compound & theory & remark & Ti–Cl bond length in the adsorbate [Å] \\
\hline
Ti(N(CH3)2)Cl2 adsorbed on Si/Ti-terminated Ti5Si3(0001) & rev-vdW-DF2 & the program warned about an electronic state & 2.43 \\